Calculated properties

compound	symmetry	experimental value	theory	remark	energy of formation [eV/atom]
Hf-Ti-Mn-Rh compound HfTiMnRh	#99	-	hybrid DFT (HSE06)	doubtful: it includes the strain energy of another functional's geometry	-0.36
Be-Hf compound Be2Hf	#191	-	hybrid DFT (HSE06)	doubtful: it includes the strain energy of another functional's geometry	-0.20
Sb6TeO12	#148	-	r2SCAN+rVV10	doubtful: it includes the strain energy of another functional's geometry	-1.41
Sr2CaGa2P4 (strontium calcium gallium phosphide)	#1	-	MACE-MPA-0+D3(BJ) (machine-learned potential)	-	-0.92
NaAlSe2 (sodium aluminum selenide)	#122	-	MACE-MPA-0+D3(BJ) (machine-learned potential)	-	-1.05
Y4N2STe2	C2/m	-	DFT (PBEsol)	-	-1.77
Er-Au compound ErAu4	#87	-	DFT (r2SCAN)	-	-0.69
Au-Ag-Sn compound Au6AgSn8	#148	-	DFT (r2SCAN)	-	-0.03
Sc-Au-Al-Zn compound Sc3Au2Al2Zn2	#8	-	DFT (r2SCAN)	-	-0.65
Ba4PtAg2	C2/m	-	DFT (PBEsol)	-	-0.37
IrCoPbO6	P-31m	-	MS1	doubtful: it includes the strain energy of another functional's geometry	-0.87
HfNbS2Te2	#10	-	r2SCAN-L	doubtful: it includes the strain energy of another functional's geometry	-1.07
Cs4CuAgAs2 (cesium copper silver arsenide)	#12	-	DFT (PBEsol)	-	-0.34
Zr3Si2 (zirconium silicide)	#127	formation enthalpy = -92 kcal/mol (tetragonal)	SG4	-	-1.01
β-Sr2SiO4	P21/c	formation enthalpy = -2329 kJ/mol (monoclinic)	SevenNet-0 (machine-learned potential)	-	-3.06
NiRu2Si2 (nickel ruthenium silicide)	#51	-	MACE-MPA-0 (machine-learned potential)	-	-0.31
Zr-Ag compound Zr3Ag5	#123	-	DFT (PBEsol)	-	-0.04
Ba2TlPCl2	#187	-	DFT (r2SCAN)	-	-1.61
HfMoGe (hafnium molybdenum germanide)	#62	-	PET-OMat-S (machine-learned potential)	-	-0.54
Zr-Ta-Co-Ni compound Zr7TaCo2Ni2	#35	-	DFT (r2SCAN)	-	-0.23
Co-Mg-In compound CoMg2In2	#123	-	DFT (PBEsol)	-	0.12
Sr2LaMg3Pd6Hg3	#22	-	SevenNet-0 (machine-learned potential)	-	-0.59
TaNb5S8 (tantalum niobium sulfide)	#6	-	DFT (PBEsol)	-	-1.25
SnSi2Ge3	C2/m	-	DFT (r2SCAN)	-	0.08